Simulation summary

orthorhombic Dy₆Ni₂Ga intermetallic in Immm, #71
functional: r2SCAN
mean Dy Bader volume: 22.5 Å³
mean Ni Bader volume: 23.8 Å³
mean Ga Bader volume: 35.0 Å³

Hf3Rh4As4 in Pm
functional: r2SCAN
plasma frequency: 2.06 eV
RMS Fermi velocity: 2.00 ×10⁵ m/s
ρ0 × λ: 26.1 ×10⁻¹⁶ Ω m²
lowest plasma frequency ωp: 1.61 eV
largest intraband plasma frequency: 2.62 eV
resistivity scaling figure of merit ρλ for the best axis: 18.2 ×10⁻¹⁶ Ω m²

trigonal AcCoIrO₆ (actinium cobalt iridium oxide) in P312, #149
functional: r2SCAN+U
max. atomic-sphere spin moment ms: 1.08 μB

tetragonal Nb₂Ni₉Ag intermetallic in P4/mmm, #123
functional: r2SCAN
partial DOS of Nb 4d states at EF per eV and Nb atom: 0.22
partial DOS of Ni 3d states at EF per eV and Ni atom: 0.23
partial DOS of Ag 4d states at EF per eV and Ag atom: 0.13